{"formula": "GaCuLa2S5", "sg": "Cmc2_1, no. 36", "xc": "r²SCAN + SOC", "VB spin splitting [meV]": 0.00, "spin-splitting parameter α of the valence band [eV Å]": 0.12, "SOC-induced conduction-band spin splitting [meV]": 0.00}